DFT results

crystal & theory & remark & result \\
\hline
SiC(100) [F$\bar{4}$3m] on top of orthorhombic Ba$_2$PdF$_6$(100) & r²SCAN+rVV10 & - & work per unit area to separate the interface into two free surfaces 2.76 J m⁻²; shortest distance across the interface 1.80 Å; interface dipole potential 1.94 eV \\
orthorhombic PtGe(001) on top of monoclinic Al$_2$O$_3$(100) & r²SCAN+rVV10 & this method failed a lab check: work of separation & work per unit area to separate the interface into two free surfaces 0.361 J m⁻² \\